freestanding (111)-oriented monoclinic HfO₂ (P21/c) thin film with a thickness of 6 cation layers, bare, La_Hf (1) with H_i (1) per 49 Å² cell, both in the first subsurface cation layer by PBEsol on r2SCAN+rVV10 geometries (remark: the same calculation in r2SCAN+rVV10 missed its lab check) → ΔE_seg referenced to the film's central layers (negative if exothermic) -0.913 eV per La